H_i near the SiO2/GaN(1-100) interface, 2.1 Å into the amorphous SiO2 from interface 1, bonded to 1 O at charge +1, bonded to 1 Ga at charge -1, Fermi level at the VBM of GaN, against H2 molecules by HSE06 hybrid DFT (remark: one site in one model; the H stays a proton, with its electrons on the stack's own atoms; not checked against measurements) => formation energy (charge 0) 1.15 eV